DFT results

crystal & space group & case & functional & result \\
\hline
Mo3Ru & P4/mmm & at the lattice parameters of Ta3Ru & r2SCAN & average nearest-neighbor distance 2.779 Å; mean first-shell distance ⟨R⟩ for the Mo site 2.932 Å \\
As4Se3Te3 & Cm & at the lattice parameters of Sb4Se3Te3 & HSE06+D3 & average nearest-neighbor distance 2.540 Å; mean As-site bond distance (CN = 6) 2.877 Å \\
Na2Al2SSe3 & C2 & on the lattice of Ag2Al2SSe3 & r2SCAN & average nearest-neighbor distance 2.373 Å; mean Na-site bond distance (CN = 4) 2.691 Å \\
PdPtH6 & R-3 & +1.6% biaxial strain in (10-10), no Poisson relaxation & r2SCAN & average nearest-neighbor distance 1.682 Å; smallest first-neighbour distance of palladium 1.720 Å; longest center-to-vertex distance in the Pd coordination polyhedron 1.726 Å \\
Al3B2As5 & R3m & +2.4% biaxial strain in (10-10), no Poisson relaxation & HSE06 & average nearest-neighbor distance 2.266 Å; smallest first-neighbour distance of boron 2.094 Å; longest center-to-vertex distance in the B coordination polyhedron 2.311 Å \\
Ca2ZnO2ClBr & I4mm & at the lattice parameters of Sr2ZnO2ClBr & r2SCAN & average nearest-neighbor distance 2.385 Å; mean Ca-site bond distance (CN = 4) 2.529 Å \\
Ta2V4C3 & P3m1 & at the lattice parameters of Ta2Nb4C3 & r2SCAN & average nearest-neighbor distance 2.139 Å; mean V-site bond distance (CN = 3) 2.113 Å \\
Fe5Al4Si & P4/mmm & +3% biaxial strain in (110), no Poisson relaxation & PBEsol & average nearest-neighbor distance 2.452 Å; smallest first-neighbour distance of iron 2.382 Å; longest center-to-vertex distance in the Fe coordination polyhedron 3.011 Å \\
AgRhS2 & R-3m & on the lattice of AuRhS2 & HSE06 & average nearest-neighbor distance 2.330 Å; mean Ag-site bond distance (CN = 2) 2.325 Å \\
ZnTl2SnAs4 & I-42m & at the lattice parameters of ZnIn2SnAs4 & r2SCAN & average nearest-neighbor distance 2.524 Å; mean Tl-site bond distance (CN = 4) 2.662 Å \\
ZrNbGe2Sb2 & P4mm & -3% biaxial strain in the (001) plane, other dimensions held & r2SCAN & average nearest-neighbor distance 2.744 Å; smallest first-neighbour distance of germanium 2.588 Å; longest center-to-vertex distance in the Ge coordination polyhedron 2.823 Å \\
Ga3AlSb4 & Amm2 & uniaxially strained by +2.4% along [001], zero transverse strain & HSE06 & average nearest-neighbor distance 2.681 Å; smallest first-neighbour distance of gallium 2.679 Å; longest center-to-vertex distance in the Ga coordination polyhedron 2.685 Å \\
SrAu2O4 & I4_1/a & at the lattice parameters of BaAu2O4 & r2SCAN & average nearest-neighbor distance 2.127 Å; mean Sr-site bond distance (CN = 8) 2.737 Å \\
Ca2TeCl2 & P-3m1 & at the lattice parameters of Sr2TeCl2 & r2SCAN & average nearest-neighbor distance 3.047 Å; mean Ca-site bond distance (CN = 7) 3.171 Å \\
CoPdSi2 & Pmc2_1 & at the lattice parameters of IrPdSi2 & r2SCAN & average nearest-neighbor distance 2.345 Å; mean Co-site bond distance (CN = 10) 2.588 Å \\
MgCd3Se3Te & P3m1 & at the lattice parameters of MgZn3Se3Te & r2SCAN & average nearest-neighbor distance 2.508 Å; mean Cd-site bond distance (CN = 4) 2.569 Å \\
Zn3Si5 & R-3m & at the lattice parameters of Zn3Ga5 & r2SCAN & average nearest-neighbor distance 2.679 Å; mean Si-site bond distance (CN = 6) 2.679 Å \\
HgSe & Pnma & -2.25% biaxial strain in (100), no Poisson relaxation & r2SCAN+D3(BJ) & average nearest-neighbor distance 2.551 Å; smallest first-neighbour distance of selenium 2.551 Å; longest center-to-vertex distance in the Se coordination polyhedron 2.622 Å \\
Sc7GaN8 & Cmmm & on the lattice of Sc7InN8 & r2SCAN & average nearest-neighbor distance 2.252 Å; mean Ga-site bond distance (CN = 6) 2.251 Å \\
Ba2Sc2O5 & P4/mmm & at the lattice parameters of Ba2In2O5 & r2SCAN & average nearest-neighbor distance 2.250 Å; mean Sc-site bond distance (CN = 5) 2.102 Å \\
CoPb2 & I4/mcm & at the lattice parameters of CoSn2 & PBEsol & average nearest-neighbor distance 2.701 Å; mean Pb-site bond distance (CN = 15) 3.121 Å \\
Zr6BSi2 & P-62m & at the lattice parameters of Ti6BSi2 & r2SCAN & average nearest-neighbor distance 2.500 Å; mean first-shell distance ⟨R⟩ for the Zr site 2.723 Å \\
CsNaPdH2 & I4mm & +1.5% biaxial strain in (001), no Poisson relaxation & r2SCAN & average nearest-neighbor distance 2.173 Å; smallest first-neighbour distance of hydrogen 1.661 Å; longest center-to-vertex distance in the H coordination polyhedron 1.686 Å \\
MoRh & Cmmm & at the lattice parameters of VRh & r2SCAN & average nearest-neighbor distance 2.470 Å; mean Mo-site bond distance (CN = 11) 2.638 Å \\